First-principles data

Al<sub>2</sub>Pt<sub>3</sub>La in P6/mmm | DFT-r2SCAN | crystal density 11.87 g/cm³ | E<sub>compound</sub> − E<sub>competing</sub> phases 0 meV/atom | cohesive energy E<sub>c</sub> 5.88 eV atom⁻¹ | DOS at the Fermi level 0.31 per eV per atom